Computed values

- TiWCo4 intermetallic in R-3m: DFT-PBEsol mean density of states in a window of roughly ±0.4 eV centred on E_F 1.490 states/eV per atom, near-E_F spin polarization -10.59 %, highest spin magnetic moment among all atomic sites 0.386 μB
- Pt2NiAg2Cu7 intermetallic in Pmmm, (001) biaxial strain, ε = -3.6%: DFT-PBE mean density of states in a window of roughly ±0.4 eV centred on E_F 0.447 states/eV per atom, energy difference ΔE with respect to the unstrained lattice 16.85 meV atom⁻¹, average in-plane stress (tensile positive) -6.066 GPa
- Ru3CoNi8 intermetallic in Pmmm: DFT-PBE mean density of states in a window of roughly ±0.4 eV centred on E_F 1.719 states/eV per atom, near-E_F spin polarization -8.14 %, highest spin magnetic moment among all atomic sites 1.300 μB
- Hf2TaGeO8 in Pmm2: rSCAN mean density of states in a window of roughly ±0.4 eV centred on E_F 0.171 states/eV per atom
- titanium iridium nickel silicide Ti2IrNiSi2 in Pmn21, (100) biaxial strain, ε = +3%: DFT-PBEsol mean density of states in a window of roughly ±0.4 eV centred on E_F 0.665 states/eV per atom, energy difference ΔE with respect to the unstrained lattice 20.63 meV atom⁻¹, average in-plane stress (tensile positive) 7.627 GPa
- magnesium nickel iron oxide MgNiFe4O8 in R3m, under +3.38% shear between [11-20] and [0001]: WC mean density of states in a window of roughly ±0.4 eV centred on E_F 0.413 states/eV per atom, near-E_F spin polarization -14.52 %, highest spin magnetic moment among all atomic sites 3.832 μB
- Ni3GeSi2 in Pmm2, (001) biaxial strain, ε = +2%: revTPSS mean density of states in a window of roughly ±0.4 eV centred on E_F 0.309 states/eV per atom
- tantalum niobium nitride Ta3Nb5N8 in Pm, pressure: 16 GPa: DFT-PBEsol mean density of states in a window of roughly ±0.4 eV centred on E_F 0.190 states/eV per atom
- CdSnCu2Se4 in C2: PBE+D3(BJ) mean density of states in a window of roughly ±0.4 eV centred on E_F 0.474 states/eV per atom
- KIr4O8 in I4/m: vdW-DF2 (remark: doubtful: the average over energy may be far from the value at the Fermi level itself, and can even change the other way) mean density of states in a window of roughly ±0.4 eV centred on E_F 0.545 states/eV per atom
- cobalt zinc oxide CoZnO2 in Cm, (001) biaxial strain, ε = -2.25%: DFT-PBEsol mean density of states in a window of roughly ±0.4 eV centred on E_F 0.374 states/eV per atom, highest spin magnetic moment among all atomic sites 2.229 μB, energy difference ΔE with respect to the unstrained lattice 8.140 meV atom⁻¹, average in-plane stress (tensile positive) -4.845 GPa
- hafnium titanium nitride HfTi5N6 in C2/m, under uniaxial strain of -0.8% in the [100] direction: AM05 mean density of states in a window of roughly ±0.4 eV centred on E_F 0.390 states/eV per atom
- MnFePtPd intermetallic in Pmmm: DFT-PBE mean density of states in a window of roughly ±0.4 eV centred on E_F 0.796 states/eV per atom, highest spin magnetic moment among all atomic sites 3.349 μB
- filled skutterudite LaOs4Sb12, pressure: 4 GPa: DFT (LDA) (remark: doubtful) mean density of states in a window of roughly ±0.4 eV centred on E_F 0.314 states/eV per atom
- LaNi2Zn intermetallic in P63/mmc, (10-10) biaxial strain, ε = -1.5%: DFT-PBEsol mean density of states in a window of roughly ±0.4 eV centred on E_F 0.644 states/eV per atom
- Ti3TaNb4Ru8 intermetallic in P4mm: LDA (VWN) mean density of states in a window of roughly ±0.4 eV centred on E_F 0.780 states/eV per atom